{"compound": "GaAlN2", "space_group": "R3m, No. 160", "method": "AM05", "calculated bandgap [eV]": 2.63}
{"compound": "Sc5GaN6", "space_group": "P-6m2, No. 187", "method": "DFT (PBEsol)", "formation enthalpy [eV per atom]": -1.63}
{"compound": "BaMnWSnO6", "space_group": "F-43m", "method": "DFT (PBEsol)", "magnetization M [Bohr magnetons per atom]": 0.46}
{"compound": "HgZnS2", "space_group": "P3m1", "method": "PBE0", "calculated bandgap [eV]": 2.19}